{"formula": "Mo₃S₃SeTe₂", "sg": "Cm", "xc": "PET-MAD-S 1.6+D3(BJ) (machine-learned potential)", "E_f [eV atom⁻¹]": -0.74}